2H-tin disulfide (P-3m1); derived from AMSET without the carriers' screening of phonons (r2SCAN's bands fitted to HSE06's, with spin-orbit coupling), and from the phonons' Boltzmann equation (r2SCAN+rVV10); maximum n-type thermoelectric figure of merit at 900 K (κL scaled from 300 K) 0.397
Mn3As (Cmcm); r2SCAN meta-GGA; volumetric mass density 6.70 g/cm^3; E_hull (compound itself excluded from the hull) -3 meV/atom; E_coh 3.41 eV atom⁻¹; density of states at the Fermi level 0.35 per eV per atom